phosphosilicate glass with one P to eight Si (modelled as Si32P4O74), reaction P-O + H2 → P-H + H-O of one molecule with one P-O bond, at one 1.55 Å bond picked for a low transition state, with the attacked P bonded to 4 O, and the leaving O to 1 P and 1 Si at an angle of 147° to the bond by PBE0-D3(BJ) on r²SCAN+rVV10 geometries (remark: barely checked against measurements; the glass is a bond-switching model; probably about 0.2 eV too low, to judge by coupled cluster on molecules; the highest of 2 saddles; the H passes by way of another atom; a higher saddle may lie on the way) -> reaction barrier measured from the free molecule and the empty glass 2.03 eV, activation barrier ΔE‡ referenced to the molecule's most stable precursor state at the bond 2.06 eV
amorphous HfO2 with 6.7 OH per nm², reaction O-H* + Hf(OtBu)4 → O-Hf(OtBu)3* + tBuOH (Hf(OtBu)4 = tetrakis(tert-butoxo)hafnium) at a full inhibitor layer of acetic acid (bound by AcOH + OH* → C2H3O2* + H2O; 6.7 per nm²), less one molecule per cell,, 1.19 nm² cell by r²SCAN+rVV10 (remark: not checked against measurements; a higher saddle may lie on the way; a surface atom is drawn up, over an unknown barrier; an unconfirmed saddle; one patch of a glass that a learned potential made) -> ΔE‡ relative to the separated reactants 0.03 eV, ΔE‡ shift of the TS level by the inhibitor (inhibited − uninhibited, best site on each) 2.11 eV
bare (111) face of copper, reaction Hf(NEtMe)4 → Hf(NEtMe)3* + NEtMe* (Hf(NEtMe)4 = tetrakis(ethylmethylamido)hafnium) at a full inhibitor layer of acetylacetone (enol) (bound by Hacac → C5H7O2* + ½ H2; 2.7 per nm²), 1.48 nm² cell by optB88-vdW//r²SCAN+rVV10 (remark: not checked against measurements; the inhibitors move aside, over an unknown barrier; the top may be a constrained point on the way into the layer) -> ΔE‡ relative to the separated reactants -0.45 eV, ΔE‡ shift of the TS level by the inhibitor (inhibited − uninhibited, best site on each) 0.65 eV
amorphous SiO₂ with 4.1×10¹⁴ OH/cm², reaction [C4H12NSi]* + Mo(PhEt)2 → [C4H12NSi]Mo(PhEt)* + PhEt (Mo(PhEt)2 = bis(ethylbenzene)molybdenum) at a full inhibitor layer of bis(dimethylamino)dimethylsilane (bound by SiMe2(NMe2)2 + H* → SiC4H12N* + C2H7N; 2.1 per nm²), 1.45 nm² cell by ωB97M-V//r²SCAN+rVV10 (remark: not checked against measurements; from a constrained structure, not a true saddle; one patch of a glass that a learned potential made; the slab has a lower form) -> ΔE‡ relative to the separated reactants 1.13 eV, barrier height measured from the adsorbed state 2.14 eV
amorphous Al₂O₃ with 7.2×10¹⁴ OH/cm², reaction [C2H3O2]* + MoOCl4 → Cl* + [C2H3O2]MoOCl3* at a full inhibitor layer of acetic acid (bound by AcOH + OH* → C2H3O2* + H2O; 5.4 per nm²), 1.11 nm² cell by optB88-vdW//r²SCAN+rVV10 (remark: not checked against measurements; an unconfirmed saddle; one patch of a glass that a learned potential made; other bonds change too; the reference layer relaxed to a lower form; the slab has a lower form) -> ΔE‡ relative to the separated reactants 1.04 eV, barrier height measured from the adsorbed state 2.03 eV
bare Mo(110), reaction MoO2Cl2 → MoO2Cl* + Cl* at a full inhibitor layer of methanesulfonic acid (bound by MeSO3H → CH3SO3* + ½ H2; 5.9 per nm²), less one molecule per cell,, 1.54 nm² cell by optB88-vdW//r²SCAN+rVV10 (remark: not checked against measurements; its electronic state is in doubt; the inhibitors move aside, over an unknown barrier; the reference layer relaxed to a lower form) -> ΔE‡ relative to the separated reactants -0.72 eV, barrier height measured from the adsorbed state 0.60 eV
hydrogenated amorphous silicon carbonitride (SiCN:H) with 39% H (modelled as Si36N22C28H54), reaction Si-CH3 + HF → Si-F + CH4 of one molecule with one Si-CH3 bond, at one 1.86 Å bond picked for a low transition state, with the attacked Si bonded to 2 N and 2 C, and the leaving C to 3 H and 1 Si at angles of 110°, 111° and 112° to the bond by r²SCAN on r²SCAN+rVV10 geometries (remark: barely checked against measurements; the glass is a bond-switching model; probably about 0.2 eV too low, to judge by coupled cluster on molecules) -> reaction barrier measured from the free molecule and the empty glass 1.22 eV, activation barrier ΔE‡ referenced to the molecule's most stable precursor state at the bond 1.42 eV
bare (110) face of tungsten, reaction [S]* + MoCp2H2 → H* + [S]MoH(C5H5)2* (MoCp2H2 = bis(cyclopentadienyl)dihydridomolybdenum) at a full inhibitor layer of butanethiol (bound by BuSH → C4H9* + S* + ½ H2; 2.7 per nm²), 1.48 nm² cell by rev-vdW-DF2//r²SCAN+rVV10 (remark: not checked against measurements; a spectator ligand has slipped on or left its metal) -> ΔE‡ relative to the separated reactants 2.21 eV, barrier height measured from the adsorbed state 2.85 eV
bare (0001) face of ruthenium, reaction Ru(EtCp)2 → C14H17Ru* + H* (by C-H scission; Ru(EtCp)2 = bis(ethylcyclopentadienyl)ruthenium) at a full inhibitor layer of 1,2,4-triazole (bound by triazole → C2H3N3*; 3.8 per nm²), less one molecule per cell,, 1.57 nm² cell by optB88-vdW//r²SCAN+rVV10 (remark: not checked against measurements) -> ΔE‡ relative to the separated reactants -0.30 eV, barrier height measured from the adsorbed state 0.91 eV, ΔE‡ shift of the TS level by the inhibitor (inhibited − uninhibited, best site on each) 1.38 eV, ΔE, separated reactants → adsorbed products -1.02 eV
amorphous Si₃N₄ with 4.3×10¹⁴ cm⁻² NH₂ and 4.3×10¹⁴ cm⁻² NH, reaction [CHO2]* + Hf(NMe2)4 → NMe2* + [CHO2]Hf(NMe2)3 (Hf(NMe2)4 = tetrakis(dimethylamido)hafnium) at a full inhibitor layer of HCOOH (bound by HCOOH + NH2* → CHO2* + NH3; 4.3 per nm²), less one molecule per cell,, 1.16 nm² cell by r²SCAN+rVV10 (remark: not checked against measurements; an unconfirmed saddle; its edge-sharing tetrahedra may be unusually reactive; one patch of a glass that a learned potential made; the slab has a lower form) -> ΔE‡ relative to the separated reactants -0.12 eV, barrier height measured from the adsorbed state 1.00 eV
bare (100) face of TiN, reaction [C6H6N]* + Ru(PhEt)(Et-chd) → [C6H6N]Ru(PhEt)* + Et-chd (Ru(PhEt)(Et-chd) = (1-ethyl-1,4-cyclohexadiene)(ethylbenzene)ruthenium) at a full inhibitor layer of aniline (bound by aniline → C6H6N* + ½ H2; 4.5 per nm²), less one molecule per cell,, 1.78 nm² cell by r²SCAN+rVV10 (remark: not checked against measurements; from a constrained structure, not a true saddle) -> ΔE‡ relative to the separated reactants 1.48 eV
bare Co(0001), reaction [C6H5N]H* + Hf(NMe2)4 → [C6H5N]Hf(NMe2)3* + HNMe2 (Hf(NMe2)4 = tetrakis(dimethylamido)hafnium) at a full inhibitor layer of aniline (bound by aniline → C6H6N* + ½ H2; 2.0 per nm²), 1.47 nm² cell by rev-vdW-DF2//r²SCAN+rVV10 (remark: not checked against measurements; an unconfirmed saddle) -> ΔE‡ relative to the separated reactants -0.09 eV, barrier height measured from the adsorbed state 0.88 eV
hydroxylated monoclinic ZrO₂(1̄11) with 4.5 bridging OH nm⁻², reaction MoO2Cl2 → MoO2Cl* + Cl*, 1.33 nm² cell by rev-vdW-DF2//r²SCAN+rVV10 (remark: r2SCAN+rVV10 missed its lab check on barriers; other bonds change too) -> ΔE‡ relative to the separated reactants -1.70 eV
organosilicate glass (SiCOH) with CH3/Si = 2/3 (Si₂₇C₁₈O₄₅H₅₄ model), reaction Si-CH3 + H2S → Si-SH + CH4 of one molecule with one Si-CH3 bond, at one 1.83 Å bond picked as typical, with the attacked Si bonded to 3 O and 1 C, and the leaving C to 3 H and 1 Si at angles of 109°, 110° and 113° to the bond by PBE0-D3(BJ) on r²SCAN+rVV10 geometries (remark: barely checked against measurements; the glass is a bond-switching model; other bonds change too; probably about 0.2 eV too low, to judge by coupled cluster on molecules) -> reaction barrier measured from the free molecule and the empty glass 2.24 eV, activation barrier ΔE‡ referenced to the molecule's most stable precursor state at the bond 2.66 eV
amorphous silicon nitride with excess silicon and 13 at.% incorporated H (SiN:H, simulated as Si₅₂N₅₆H₁₆), reaction Si-N + H2 → Si-H + H-N of one molecule with one Si-N bond, lowest found in a search over such bonds by PBE0-D3(BJ) on r²SCAN+rVV10 geometries (remark: barely checked against measurements; the glass is a bond-switching model; probably about 0.2 eV too low, to judge by coupled cluster on molecules) -> reaction barrier measured from the free molecule and the empty glass 1.07 eV
wz-CoO(0001) with 5.7 bridging OH nm⁻², as a model of the native oxide on cobalt, reaction [C2H3O2]* + Ru(tmm)(CO)3 → [C2H3O2]Ru(tmm)(CO)2* + CO (Ru(tmm)(CO)3 = tricarbonyl(trimethylenemethane)ruthenium) at a full inhibitor layer of acetic acid (bound by AcOH + OH* → C2H3O2* + H2O; 5.7 per nm²), less one molecule per cell,, 1.40 nm² cell by r²SCAN+rVV10 (remark: not checked against measurements; an unconfirmed saddle) -> ΔE‡ relative to the separated reactants 2.16 eV, barrier height measured from the adsorbed state 2.88 eV